hydrogenated amorphous silicon nitride (SiN:H) with 20% H (modelled as Si44N62H26), reaction Si-N + H2 → Si-H + H-N of one molecule with one Si-N bond, at one 1.88 Å bond picked for a low transition state, with the attacked Si bonded to 4 N, and the leaving N to 3 Si at angles of 119° and 129° to the bond by transition-state theory on r²SCAN+rVV10 (remark: not checked against measurements; the glass is a bond-switching model; counted from a lower form of the glass; no tunnelling or back reaction) → log10 of the reaction rate per bond in s⁻¹ at 400 °C, in equilibrium with the gas at 1 bar -3.9, log10 of the reaction rate per bond in s⁻¹ at 900 °C, in equilibrium with the gas at 1 bar 0.6
B- and P-doped silica glass with B:P:Si = 3:2:14 (simulated as Si<sub>28</sub>B<sub>6</sub>P<sub>4</sub>O<sub>75</sub>), reaction P-O + NH3 → P-NH2 + H-O of one molecule with one P-O bond, at one 1.58 Å bond picked for a low transition state and for a low product, with the attacked P bonded to 4 O, and the leaving O to 1 P and 1 Si at an angle of 122° to the bond by transition-state theory on r²SCAN+rVV10 (remark: not checked against measurements; the glass is a bond-switching model; other bonds change too; may be several orders of magnitude too high; no tunnelling or back reaction) → log10 of the reaction rate per bond in s⁻¹ at 25 °C, in equilibrium with the gas at 1 bar -18.8